DFT results

| formula | space group | case | theory | remark | result | experimental value |
|---|---|---|---|---|---|---|
| Co7O2(AsO6)(AsO4) | Imma | - | r2SCAN+U | - | volume 10.7 Å³/atom | - |
| Ti2VO5 | C2/c | (310) surface | DFT (r2SCAN) | - | surface energy 1.35 J/m2 | - |
| RaSiO3(001) slab | P-1 | - | DFT (r2SCAN) | - | surface energy 0.35 J/m2 | - |
| AgCuZnGeTe4(101) slab | I-4 | - | r2SCAN+rVV10 | - | surface energy 0.48 J/m2 | - |
| Hf3Ni4As4 | Pm | temperature: 300 | DFT (r2SCAN) | without scattering by electrons; metallic, and in good metals electrons carry most of the heat; the lattice part leaves out scattering by electrons, so may be too high | lattice thermal conductivity in its best direction at 300 K by the Boltzmann equation in r2SCAN 5.46 W/(m K); mean lattice thermal conductivity with one isotope of each element at 300 K by the Boltzmann equation in r2SCAN 4.57 W/(m K); lattice thermal conductivity along a at 300 K by the Boltzmann equation in r2SCAN 3.64 W/(m K); lattice thermal conductivity along b at 300 K by the Boltzmann equation in r2SCAN 5.46 W/(m K); lattice thermal conductivity along c at 300 K by the Boltzmann equation in r2SCAN 4.53 W/(m K) | - |
| Sb | I-43m | - | diffusion Monte Carlo on cohesion (with LDA's fixed nodes, against r2SCAN+rVV10) | - | correction by diffusion Monte Carlo to the cohesive energy -0.16 eV per atom | - |
| Os5AlSi4 | P4/mmm | temperature: 300 | self-consistent phonons (a learned potential corrected by r2SCAN, on DFT's structure as the potential relaxed it when warm) | - | lowest static frequency in the superlattice at 300 K by SCPH in a potential corrected to r2SCAN 23 cm⁻¹; static frequency of the softest mode that doubles the cell at 300 K by SCPH in a potential corrected to r2SCAN 23 cm⁻¹; static frequency of the lowest optical mode at Γ at 300 K by SCPH in a potential corrected to r2SCAN 40 cm⁻¹; anharmonicity σ, with zero-point motion, at 300 K by SCPH in a potential corrected to r2SCAN 0.21; volume at 300 K by SCPH in a potential corrected to r2SCAN 12.89 Å³ per atom; vibrational free energy at 300 K by SCPH in a potential corrected to r2SCAN 4.5 meV per atom | - |
| inverse perovskite Sc3InN | - | - | DFT (r2SCAN) | - | energy of formation -1.27 eV/atom | - |
| Sc5Ru3 | P63/mcm | - | DFT-PBEsol | - | net moment 0.00 μB/atom | - |
| Pd7Ga | Fm-3m | - | DFT (r2SCAN) | - | shear modulus 45 GPa; Young's modulus 126 GPa | - |
| Mg5Te4Se | P3m1 | - | r2SCAN+rVV10 | - | bulk modulus 40 GPa | - |
| TiCoRuAl | F-43m | - | mBJ | - | calculated band gap in mBJ 0.25 eV | - |
| vuorelainenite (MnV2O4) | - | - | DFT (r2SCAN) | - | density 4.83 g/cm³; energy above competing phases -36 meV/atom; cohesive energy 5.90 eV/atom | density 4.76 g/cm³ (cubic spinel, pycnometry) |
| Sc2OTe2 | C2/m | - | DFT (r2SCAN) | - | volume 24.3 Å³/atom | - |
| elpasolite Rb2NaYF6 | Fm-3m | - | G₀W₀@r2SCAN | - | calculated excess of the least direct gap over the band gap by G0W0, before the exciton 0.00 eV | - |
| rutile GeO2 | P42/mnm | - | AFQMC on cohesion (with the RPA's size correction) | - | cohesive energy by AFQMC 5.07 eV per atom; share of the cohesive energy that comes from correlation 44 % | cohesive energy 340.9 kcal/mol (rutile) |